We ran HSE06 on an Au atom occupying a Sn lattice site in monoclinic Sn₂ZrF₈ [C2/m] (site fraction 1/6) (remark: doubtful: it includes the strain energy of another functional's geometry) and found that its ΔE_sub is 5.08 eV. We ran PET-OMAD-S (machine-learned potential) on a Cl atom occupying a S lattice site (5-fold site) in orthorhombic BaLaAgS₃ [Cmcm] (site fraction 1/18) and found that its ΔE_sub is -0.19 eV.